{"compound": "In2HfGeTe6", "space_group": "P-3", "method": "r²SCAN+rVV10", "average volume per atom [Å3/atom]": 32.3}
{"compound": "ZrSnGe", "space_group": "C2/m", "method": "PBEsol", "ρ_calc [g/cm^3]": 7.61, "density of states at the Fermi level [per eV per atom]": 0.33}
{"compound": "Au2SbO3", "space_group": "C2/m", "method": "r²SCAN+rVV10", "average volume per atom [Å3/atom]": 14.7}
{"compound": "Ba2Ti2Te5", "space_group": "P2/c", "method": "r2SCAN", "remark": "the magnetic order is undecided", "highest magnetic moment on any atom [μB]": 1.37, "saturation magnetization [T]": 0.07, "modulus of the electron spin polarization P(EF) [%]": 84, "energy of the lowest non-ferromagnetic order relative to the ferromagnetic state [meV per magnetic atom]": 0.0}